DFT results

HSE06 hybrid DFT predicts that a Si dangling bond (backed by two Si and one O) with P in place of the Si near the interface of Al2O3 on Si(001) (0.6 Å into the Si from interface 1, the upper (001) face of Si against Al2O3) (remark: one site in one model; this method missed its lab check) has an isotropic hyperfine constant a_iso for P-31 on the atom carrying the most spin, charge state -1 of 82.3 MHz.

HSE06 hybrid DFT predicts that a Si dangling bond (backed by three N) with P in place of the Si near the interface of Si3N4 on the polar faces of GaN (1.0 Å into the amorphous Si3N4 from interface 2, the N face, (000-1), of GaN against Si3N4) (remark: one site in one model; this method missed its lab check) has an isotropic hyperfine constant a_iso for P-31 on the atom carrying the most spin, charge state +1 of 1942.7 MHz.